Within DFT-PBEsol, Ni3Cd3Te4 (Pm) is found to have a minimum first-shell coordination distance d_min of Cd of 2.544 Å and a longest Cd–neighbour distance in the first coordination sphere of 3.540 Å.
Within DFT (LDA), Cd3Ga2SnO8 (Cm) is found to have a minimum first-shell coordination distance d_min of Cd of 2.120 Å and a longest Cd–neighbour distance in the first coordination sphere of 2.728 Å.
CdMnSSe (Cm) was studied in DFT-PBEsol, where its minimum first-shell coordination distance d_min of Cd equals 2.519 Å and its longest Cd–neighbour distance in the first coordination sphere equals 2.636 Å.
CdHgZn2Te4 (Cm) was studied in DFT-PBE, where its minimum first-shell coordination distance d_min of Cd equals 2.844 Å and its longest Cd–neighbour distance in the first coordination sphere equals 2.848 Å.